At the MS2 level, a sheet of PtO2 (two layers, turned 180°, O over a deeper O) shows a calculated lowest direct bandgap of 2.349 eV.
According to HSE06 hybrid DFT, a sheet of GeC (two layers, turned 180°, C over a hollow) has a calculated lowest direct bandgap of 1.842 eV.
According to HSEsol, a sheet of BiSbSe2Te has a calculated lowest direct bandgap of 1.724 eV.
At the HSE06 hybrid DFT level, a two-dimensional crystal of Sb₂SeTe₂ (bilayer, parallel stacking, Se over Sb) shows a calculated lowest direct bandgap of 0.687 eV.
At the HSE06@PBE level, a two-dimensional crystal of Bi₂Se₂Te (bilayer, parallel stacking, Se over Se) shows a calculated lowest direct bandgap of 1.691 eV.
According to HSEsol, a two-dimensional crystal of ScInSTe₂ (two monolayers stacked with a 180° twist, sulfur above deeper-lying tellurium) has a calculated lowest direct bandgap of 1.703 eV.
According to DFT-LDA, a two-dimensional crystal of MoTe₂ (molybdenum(IV) telluride) (bilayer, parallel stacking, Te over Te) has a calculated lowest direct bandgap of 1.079 eV.
At the DFT-LDA level, a two-dimensional crystal of ZrS₂ (zirconium disulphide) (two monolayers stacked with a 180° twist, sulfur above zirconium) shows a calculated lowest direct bandgap of 1.508 eV.
According to PBE+D3(BJ), a two-dimensional crystal of InS (indium(II) sulfide) (bilayer, parallel stacking, S over In) has a calculated lowest direct bandgap of 1.426 eV.
At the PBE0+D3(BJ)-ATM level, a two-dimensional crystal of GaInTe₂ (bilayer, parallel stacking, Te over Te) shows a calculated lowest direct bandgap of 2.523 eV.
At the rSCAN level, a two-dimensional crystal of MoS₂ (moly disulfide) (double layer, interlayer rotation 180°, S–S eclipsed across the interface) shows a calculated lowest direct bandgap of 1.893 eV.
At the r2SCAN meta-GGA level, a two-dimensional crystal of ZrSSe (two monolayers stacked with a 180° twist, selenium above zirconium) shows a calculated lowest direct bandgap of 1.483 eV.
According to PBEsol+D3(BJ), a sheet of InGaS2 has a calculated lowest direct bandgap of 1.976 eV.
According to HSE06 hybrid DFT, a two-dimensional crystal of InSe (indium(II) selenide) (bilayer, parallel stacking, Se over In) has a calculated lowest direct bandgap of 1.865 eV.
According to HSE06@PBE, a two-dimensional crystal of Tl₂O (dithallium oxide) has a calculated lowest direct bandgap of 1.477 eV.
According to r²SCAN+D3(BJ), a two-dimensional crystal of Cd₂PCl (remark: doubtful: the gap is so narrow that the bands may be crossed or inverted) has a calculated lowest direct bandgap of 0.134 eV.